DFT results

Compound & Symmetry & System & Method & Remark & Result & experiment \\
\hline
Pd14 Sc1 Zn1 & P4/mmm, no. 123 & neutral boron in an interstitial position, pure-element reservoirs, 32-atom supercell & PET-OMat-S (machine-learned potential) & - & formation enthalpy -1.10 eV & - \\
Mo3 N5 W2 & P$\bar{6}$m2, no. 187 & - & WC & - & mean density of states in a window of roughly ±0.4 eV centred on E$_{F}$ 0.587 states/eV per atom & - \\
Al1 Sn5 Zn6 Zr4 & Fmmm, no. 69 & - & PBEsol & doubtful & mixing enthalpy with respect to Pmmm Zr$_{2}$Zn$_{3}$Al$_{3}$ and Pmmm Zr$_{2}$Zn$_{3}$Sn$_{3}$ -3.577 meV/atom & - \\
Ga1 Pd2 Sb1 Ti2 & I$\bar{4}$2d, no. 122 & - & HSE06 & - & calculated E$_{gap}$ 0.86 eV & - \\
Cu1 Ni1 Zr4 & P4/mcc, no. 124 & (101) face, film thickness 4.0 Å & r2SCAN & - & mean density of states in a window of roughly ±0.2 eV centred on E$_{F}$ 1.187 states/eV per atom & - \\
In2 O1 Sc4 & I4/mmm, no. 139 & (001) face, film thickness 15.1 Å & r2SCAN & - & E$_{surf}$ 0.78 J m-2 & - \\
Si6 Ta5 V5 & Amm2, no. 38 & - & r²SCAN+rVV10+SOC & - & mean density of states in a window of roughly ±0.4 eV centred on E$_{F}$ 0.618 states/eV per atom & - \\
As1 Nb4 P3 & Pc, no. 7 & - & HSE06 & - & calculated largest energy gap near the Fermi level 0.289 eV & - \\
As1 Lu1 Pd1 & P31m, no. 157 & neutral hydrogen in an interstitial position, pure-element reservoirs, 27-atom supercell & r2SCAN & - & formation enthalpy 0.78 eV & - \\
B2 Fe5 Si1 & Fmmm, no. 69 & - & PBEsol & - & mean density of states in a window of roughly ±0.4 eV centred on E$_{F}$ 0.912 states/eV per atom; spin polarisation in the vicinity of the Fermi level -40.14 %; maximum local spin moment 1.867 μB & - \\
V2CuGa & P21/m & (010) surface, 6.2 Å film & LDA & - & workfunction 4.28 eV & - \\
Ni1 Si2 Ti1 & P4/nmm, no. 129 & (100) face, film thickness 10.7 Å & vdW-DF3-opt1 & - & mean density of states in a window of roughly ±0.2 eV centred on E$_{F}$ 0.724 states/eV per atom & - \\
Ba1 Fe1 Nb1 O6 Pb1 & F$\bar{4}$3m, no. 216 & - & SCAN0 & - & volume 12.8 Å³/atom & - \\
Fe1 I1 O6 Sr1 & P312, no. 149 & tellurium at the iodine position, 1 out of 6 & PBEsol+DMFT & not the ground state & largest long-lived d-shell local moment in the paramagnetic state 4.704 μB; largest unscreened (instantaneous) d-shell local moment 4.731 μB & - \\
Ca1 Cl2 H12 O6 & P321, no. 150 & - & WC & - & calculated largest energy gap near the Fermi level 4.914 eV; calculated highest occupied to lowest unoccupied eigenvalue gap 4.914 eV & - \\
Au4 Ba2 Mg1 Zn3 & P$\bar{4}$m2, no. 115 & - & HSEsol & - & mean density of states in a window of roughly ±0.4 eV centred on E$_{F}$ 0.436 states/eV per atom & - \\
Cd3 S4 Zn1 & Cc, no. 9 & neutral vacancy on the sulfur sublattice (site 4 of 4), 32-atom simulation cell & HSE12s & - & calculated largest energy gap near the Fermi level 2.409 eV; calculated highest occupied to lowest unoccupied eigenvalue gap 2.409 eV & - \\
Rh3 Te8 & R$\bar{3}$, no. 148 & iodine at the tellurium position (4-fold site), 1 out of 24 & PBEsol & - & ΔE$_{sub}$ 0.63 eV & - \\
Fe2 O6 Sc1 Sn1 & R3, no. 146 & bismuth at the tin position, 1 out of 4 & PBEsol & - & ΔE$_{sub}$ 1.08 eV & - \\
Ba2MgP2 & Cmc21 & - & PBEsol & - & orientationally averaged effective hole mass (harmonic average) 0.488 m0; arithmetic mean of the Voigt and Reuss shear moduli 24.67 GPa; Young's modulus (Voigt–Reuss–Hill average) 61.68 GPa; Poisson's ratio (Voigt–Reuss–Hill average) 0.250; polycrystalline longitudinal sound velocity 4.265 km/s & - \\
Cd1 S2 Se3 Zn4 & Imm2, no. 44 & (100) face, film thickness 3.9 Å & PBEsol & - & ionization potential (IP) 5.79 eV & - \\
Se1 Ti1 & P$\bar{6}$m2, no. 187 & - & HSE06 & doubtful: it includes the strain energy of another functional's geometry & formation enthalpy -1.28 eV atom⁻¹ & Se1 Ti1 (phase not stated): formation enthalpy -222 kJ/mol (298.15 K, provisional value, uncertainty 42 kJ/mol, phase homogeneity range uncertain, calorimetry) \\
Ge1 Se2 Te3 Y6 & C2/m, no. 12 & - & WC & - & calculated E$_{gap}$ 0.00 eV & - \\
CaAgGe2 & Pnma & - & rev-vdW-DF2 & - & mean density of states in a window of roughly ±0.4 eV centred on E$_{F}$ 0.281 states/eV per atom & - \\